Simulation summary

We ran hybrid DFT (HSE06) on the (010) surface of V5Co in Cmmm (18.3 Å film) and found that its computed electronic band gap is 0.00 eV.

We ran hybrid DFT (HSE06) on the (110) surface plane of Ni2PdCo in No. 123 (9.1 Å thick) and found that its computed electronic band gap is 0.00 eV.

When the (110) surface plane of Sn2Ni3Sb in No. 63 (17.7 Å thick) is calculated with hybrid DFT (HSE06), the computed electronic band gap is 0.00 eV.

When the (110) surface plane of AuNiTi2 in No. 99 (6.7 Å thick) is calculated with hybrid DFT (HSE06), the computed electronic band gap is 0.00 eV.

When a (10-10) film of Nb2IrAl3 (about 9 Å thick (on the ordered crystal's own axes), with Co for the outermost Al) is calculated with hybrid DFT (HSE06), the computed electronic band gap is 0.00 eV.

When LaRbSe2 in No. 166 is calculated with GW (G₀W₀@r²SCAN), the computed electronic band gap is 3.29 eV.

We ran hybrid DFT (HSE06) on the (110) surface plane of SnGe2 in No. 74 (H-capped slab of thickness 9.9 Å) and found that its computed electronic band gap is 1.59 eV.

We ran HSEsol on the (100) surface plane of Ag2Zr in No. 139 (7.0 Å thick) and found that its computed electronic band gap is 0.00 eV.

When the (100) surface plane of Bi2RhCa in No. 129 (6.8 Å thick) is calculated with DFT (r2SCAN), the computed electronic band gap is 0.00 eV.

When CdKRbCsF5 in No. 44 is calculated with DD-r²SCANH, the computed electronic band gap is 9.42 eV.

When the (110) surface of VRh in P4/mmm (15.3 Å film) is calculated with HISS, the computed electronic band gap is 0.00 eV.

When a slab model of the (110) surface of Sn (~8 Å thick, outermost Sn replaced by Bi) is calculated with hybrid DFT (HSE06), the computed electronic band gap is 0.00 eV.